r²SCAN predicts that a Sc-site vacancy adjacent to a H interstitial defect in Al₃Sc (Pm3̄m) (in a hole beside the vacant site) (remark: not checked against measurements) has a formation energy above that of the most favorable H site, at the Al-rich extreme where the formation energy of a native defect falls to zero of 0.00 eV, a formation energy above that of the most favorable H site, at the Sc-rich extreme where the formation energy of a native defect falls to zero of 2.46 eV and a relative formation energy of H (most stable site = 0) at chemical potentials midway between the two limits of 1.16 eV.